DFT results

According to PET-MAD-S 1.6 (machine-learned potential), MgPd3Sr3 [Cmcm, no. 63] has a formation energy of -0.62 eV/atom.
According to rev-vdW-DF2, Au2Mg3Y2 [Cmmm, no. 65] has an average volume per atom of 24.0 Å^3/atom.
According to PBEsol, a (010)-oriented slab of AuSn4 (thickness t ≈ 12 Å) (remark: doubtful) has a density of states within about 0.2 eV of the Fermi energy of 0.516 states/eV per atom.
According to r²SCAN, In6P2AsSb3 [Pm] has a lattice parameter a of 7.687 angstrom, a cell parameter along the b axis of 4.428 angstrom and a unit cell dimension c of 10.85 angstrom.
At the r²SCAN level, lead on the antimony site in CSb2Sc4 [I4/mmm, no. 139] (substitution level 1/10) shows a lattice parameter a of 4.456 angstrom, a unit cell dimension c of 14.81 angstrom, a ⟨dNN⟩ (dopant site, 9-fold coordination) of 3.116 angstrom and a relative change in volume per atom of 0.335 %.
According to PBEsol, phosphorus on the oxygen site (next to 1 Mn and 2 Ti) in MnO4Ti [P21/c, no. 14] (substitution level 1/24) (remark: doubtful: the cell isn't fully relaxed) has an energy of substitution of 4.08 eV.
According to HSE06, a (110) slab of PdSc2Zr [P4/mmm, no. 123] (t_film = 4.6 Å) has a density of states within about 0.2 eV of the Fermi energy of 0.950 states/eV per atom.
According to PBEsol, silver on the palladium site (site 2 of 5) in HfIn3Pd12 [P4/mmm, no. 123] (substitution level 1/24) has a density of states within about 0.4 eV of the Fermi energy of 0.601 states/eV per atom.